We ran HSE06 with spin–orbit coupling on Al0.3125Ga0.6875As/In0.3125Al0.6875P on GaAs(001) and found that its CBO (In0.3125Al0.6875P relative to Al0.3125Ga0.6875As) is -0.260 eV, its VBO (Al0.3125Ga0.6875As relative to In0.3125Al0.6875P) is 0.629 eV, its computed energy gap of Al0.3125Ga0.6875As is 1.72 eV and its computed energy gap of In0.3125Al0.6875P is 2.09 eV.

When a Ga0.4375In0.5625As/In0.75Ga0.25As0.5P0.5 heterostructure, strained to InP (001) is calculated with HSE06 with spin–orbit coupling, the CBO (In0.75Ga0.25As0.5P0.5 relative to Ga0.4375In0.5625As) is 0.149 eV, the VBO (Ga0.4375In0.5625As relative to In0.75Ga0.25As0.5P0.5) is 0.211 eV, the computed energy gap of Ga0.4375In0.5625As is 0.601 eV and the computed energy gap of In0.75Ga0.25As0.5P0.5 is 0.960 eV.